DFT results

Q: What does OFR2 give for GaCu$_{2}$Sr$_{2}$Ge$_{3}$ (Amm2, #38) (remark: doubtful: it includes the strain energy of another functional's geometry)?
A: The ΔH$_{f}$ is -0.44 eV atom⁻¹.

Q: What does HSE06 give for ZnHgCd$_{4}$S$_{6}$ (P3m1, #156) (lattice parameters set to Cd$_{4}$HgZnSe$_{6}$ values)?
A: The computed energy gap is 1.45 eV.

Task: estimate the SevenNet-0 (machine-learned potential) result for CoHf$_{2}$Si$_{2}$ (C2/m, #12) (ε$_{biax}$ = +1.5% in the (001) plane).
Answer: volume 15.8 Å3/atom

Q: What does r2SCAN give for Hf2RuAl3 (P63/mmc) (+3.6% uniaxial strain along [11-20], other dimensions held)?
A: The ⟨d$_{NN}$⟩ is 2.730 Å, the minimum first-shell coordination distance d$_{min}$ of Ru is 2.599 Å and the maximum first-shell bond length around ruthenium is 2.618 Å.